a-InGaZnO4 (low density, 4.75 g/cc), In atom (bonded to 6 O; 3.67 Å from the defect) at interstitial H (charge +1; as a hydroxyl; nearest metals Zn at 2.4 Å, Zn at 2.4 Å, Ga at 2.7 Å, In at 2.9 Å and Zn at 3.4 Å); HSE06 on r2SCAN geometries (remark: such values missed their lab check, which had only other elements; a learned potential made the glass); quadrupole coupling constant C_Q of ¹¹⁵In -266 MHz